| Crystal | Space group | Case | Method | Remark | Result |
|---|---|---|---|---|---|
| Ba2Rh2Zn | R-3m | (11-20) surface, 4.4 Å film | MACE-MPA-0 (machine-learned potential) | - | surface energy γ 0.5 J/m² |
| MgHf₂C | R3m | (112̄0)-oriented surface, t_film = 9.8 Å | r2SCAN+SOC | doubtful: it includes the strain energy of another functional's geometry | surface energy γ 2.1 J/m² |
| BaMgS2 | - | (001) film, about 9 Å thick (on the ordered crystal's own axes) | DFT-LDA | - | EA 2.6 eV |
| LaRh₂Cu₄ | I4/mmm | neutral La vacancy defect (Vac_La), calculated in a cell of 28 atoms | MS1 | - | near-Fermi-level density of states (DOS, window half-width ≈ 0.4 eV) 0.764 states/eV per atom |